DFT results

r2SCAN+rVV10 run on rhombohedral Pb3Sb8 (R-3m) finished: heat of formation = 0.0 eV/atom
DFT (r2SCAN) run on orthorhombic LaCrOS2 (Pnma) finished: heat of formation = -2.3 eV/atom
DFT (r2SCAN) run on ErFe2Co2B (Cmm2) finished: heat of formation = -0.2 eV/atom
r2SCAN+rVV10 run on NaInSi2O6 clinopyroxene finished: heat of formation = -2.7 eV/atom